Compound	Space group	System	Theory	Result
Ni2Se3S	-	freestanding sheet	WC	E_vac − E_VBM 5.16 eV
monoclinic Ge3SiC4	Cm	(010) surface plane, 16.3 Å thick	r2SCAN meta-GGA	E_vac − EF 4.92 eV
monoclinic La3YNi4O10	Pm	-	PET-MAD-S 1.6 (machine-learned potential)	vt (polycrystal) 2.883 km s⁻¹; Debye temperature from elastic constants 412.0 K
monoclinic Bi3SeS3	P21/m	(010) surface plane, 3.8 Å thick	DFT (PBEsol)	⟨dNN⟩ 2.590 Å; slab thickness between the outermost nuclei 2.108 Å; shortest interatomic contact 2.504 Å